| crystal | space group | method | calculated band-gap energy [eV] |
|---|---|---|---|
| Ag3SbSe2S2 | C2, monoclinic | r2SCAN+rVV10 | 0.54 |